First-principles data

C54 TiSi2(001)/TiN(111) (N-terminated) coincidence interface with P at a substitutional Ti site, 1 solute per 1.38 nm², 7:19 surface-cell coincidence, twist 4.2°, TiN strain -3.1% and -3.6%, axes set so that a < b < c / r²SCAN (remark: not checked against measurements; an idealized interface, with no sites tried inside the TiN; the solute relaxes over 1 Å off that site) / segregation energy from a substitutional site in bulk TiSi2 (negative if bound) (most stable site) -1.88 eV
Zn on the Si site at the (131) twin boundary in C54 TiSi2, Si replaced by the solute 0.5 Å from the plane of the boundary, one solute every 0.73 nm², axes a, b, c in order of increasing length / r²SCAN (remark: not checked against measurements) / segregation energy from a substitutional site in bulk TiSi2 (negative if bound) -0.54 eV